Computed values

* Ti3ZrGe2 (space group #107): PBEsol single-crystal elastic constant C33 282.9 GPa, single-crystal elastic constant C44 78.53 GPa, direction-averaged Drude plasma frequency 3.809 eV, ω_p (basal plane) 3.971 eV, Drude ħω_p (c-axis component) 3.461 eV, direction-averaged ρλ 11.03 10⁻¹⁶ Ω m²
* TaZr2SiC4 (space group #156): HSE06 single-crystal elastic constant C33 312.3 GPa, single-crystal elastic constant C44 37.45 GPa, Poisson's ratio (Hill) 0.348, longitudinal acoustic velocity (polycrystalline average) 6.257 km s⁻¹, polycrystalline transverse sound velocity 3.024 km s⁻¹, θ_D^el 418.0 K
* LaRh2Zn2B (space group P4/mmm): PBEsol single-crystal elastic constant C33 220.7 GPa, single-crystal elastic constant C44 64.21 GPa, direction-averaged Drude plasma frequency 3.166 eV, ω_p (basal plane) 2.931 eV, Drude ħω_p (c-axis component) 3.590 eV, direction-averaged ρλ 25.17 10⁻¹⁶ Ω m²
* NbSiC2 (space group #186): PBEsol single-crystal elastic constant C33 395.1 GPa, single-crystal elastic constant C44 42.51 GPa, Poisson's ratio (Hill) 0.320, longitudinal acoustic velocity (polycrystalline average) 7.905 km s⁻¹, polycrystalline transverse sound velocity 4.065 km s⁻¹, θ_D^el 589.7 K
* Pt3ZnY2 (space group #166): HSE06 single-crystal elastic constant C33 257.6 GPa, single-crystal elastic constant C44 26.93 GPa, Poisson's ratio (Hill) 0.328, longitudinal acoustic velocity (polycrystalline average) 4.203 km s⁻¹, polycrystalline transverse sound velocity 2.126 km s⁻¹, θ_D^el 268.6 K
* Pt2ZrLaGe2 (space group #164): PBEsol single-crystal elastic constant C33 154.7 GPa, single-crystal elastic constant C44 46.22 GPa, direction-averaged Drude plasma frequency 3.559 eV, ω_p (basal plane) 3.284 eV, Drude ħω_p (c-axis component) 4.054 eV, direction-averaged ρλ 19.89 10⁻¹⁶ Ω m²
* Cu2HfZr3 (space group #123): PBEsol single-crystal elastic constant C33 143.1 GPa, single-crystal elastic constant C44 58.93 GPa, direction-averaged Drude plasma frequency 3.520 eV, ω_p (basal plane) 3.713 eV, Drude ħω_p (c-axis component) 3.099 eV, direction-averaged ρλ 13.64 10⁻¹⁶ Ω m²
* Ru3Si2 (space group P-3m1): PBEsol single-crystal elastic constant C33 337.4 GPa, single-crystal elastic constant C44 76.70 GPa, direction-averaged Drude plasma frequency 6.312 eV, ω_p (basal plane) 6.634 eV, Drude ħω_p (c-axis component) 5.613 eV, direction-averaged ρλ 6.072 10⁻¹⁶ Ω m²
* ZnTi2Zr3 (space group #123): PBEsol single-crystal elastic constant C33 124.6 GPa, single-crystal elastic constant C44 59.06 GPa, Poisson's ratio (Hill) 0.360, longitudinal acoustic velocity (polycrystalline average) 4.811 km s⁻¹, polycrystalline transverse sound velocity 2.253 km s⁻¹, θ_D^el 282.8 K
* Pd5SiAs (space group #123): PBEsol single-crystal elastic constant C33 234.4 GPa, single-crystal elastic constant C44 64.48 GPa, Poisson's ratio (Hill) 0.372, longitudinal acoustic velocity (polycrystalline average) 5.031 km s⁻¹, polycrystalline transverse sound velocity 2.271 km s⁻¹, θ_D^el 309.9 K
* K2Mg2PBi (space group #99): PBEsol single-crystal elastic constant C33 38.25 GPa, single-crystal elastic constant C44 12.93 GPa, Poisson's ratio (Hill) 0.224, longitudinal acoustic velocity (polycrystalline average) 3.705 km s⁻¹, polycrystalline transverse sound velocity 2.210 km s⁻¹, θ_D^el 238.0 K
* La2Ni3Ge (space group P-6m2): PBEsol single-crystal elastic constant C33 121.2 GPa, single-crystal elastic constant C44 30.77 GPa, Poisson's ratio (Hill) 0.366, longitudinal acoustic velocity (polycrystalline average) 4.240 km s⁻¹, polycrystalline transverse sound velocity 1.950 km s⁻¹, θ_D^el 243.4 K
* CuNO3 (space group R-3c): PBEsol+U single-crystal elastic constant C33 70.54 GPa, single-crystal elastic constant C44 12.90 GPa, Poisson's ratio (Hill) 0.372, longitudinal acoustic velocity (polycrystalline average) 4.617 km s⁻¹, polycrystalline transverse sound velocity 2.087 km s⁻¹, θ_D^el 321.6 K
* Ga4InAuY (space group #123): PBEsol single-crystal elastic constant C33 131.9 GPa, single-crystal elastic constant C44 22.64 GPa, Poisson's ratio (Hill) 0.345, longitudinal acoustic velocity (polycrystalline average) 3.761 km s⁻¹, polycrystalline transverse sound velocity 1.830 km s⁻¹, θ_D^el 226.4 K
* Sr2RhGaN (space group P4/mmm): PBEsol single-crystal elastic constant C33 283.5 GPa, single-crystal elastic constant C44 33.88 GPa, direction-averaged Drude plasma frequency 5.126 eV, ω_p (basal plane) 4.396 eV, Drude ħω_p (c-axis component) 6.338 eV, direction-averaged ρλ 11.73 10⁻¹⁶ Ω m²
* In4BiNi (space group #123): PBEsol single-crystal elastic constant C33 108.4 GPa, single-crystal elastic constant C44 6.11 GPa, Poisson's ratio (Hill) 0.389, longitudinal acoustic velocity (polycrystalline average) 3.104 km s⁻¹, polycrystalline transverse sound velocity 1.321 km s⁻¹, θ_D^el 152.4 K